trigonal RhCu2Al3 (P-3m1, trigonal) by BLYP -> average DOS within approximately ±0.2 eV of the Fermi level 0.246 states/eV per atom
monoclinic NiRhCu8 (P2/m, monoclinic) by r2SCAN -> average DOS within approximately ±0.2 eV of the Fermi level 0.508 states/eV per atom
orthorhombic Cs2VI3F (Immm, orthorhombic) by LDA -> average DOS within approximately ±0.2 eV of the Fermi level 0.472 states/eV per atom, spin polarisation of the electronic states near the Fermi level 100 %, maximum local spin moment 2.615 μB
monoclinic TiNb5 (C2/m, monoclinic) by r2SCAN-L -> average DOS within approximately ±0.2 eV of the Fermi level 1.580 states/eV per atom
rock-salt SnAs (Fm-3m), at 4 GPa by PBEsol+SOC -> average DOS within approximately ±0.2 eV of the Fermi level 0.299 states/eV per atom, mean carrier speed at the Fermi energy 15.45 10⁵ m/s
AlLa3Y2 (P4/mmm) by mBEEF -> average DOS within approximately ±0.2 eV of the Fermi level 1.264 states/eV per atom
monoclinic Zr4P2Se3S (Pm, monoclinic), uniaxially strained by -1.5% along [100] by r2SCAN+D3(BJ) (remark: doubtful) -> average DOS within approximately ±0.2 eV of the Fermi level 0.332 states/eV per atom
monoclinic BaAs3 (C2/m, monoclinic) by PBEsol -> average DOS within approximately ±0.2 eV of the Fermi level 0.122 states/eV per atom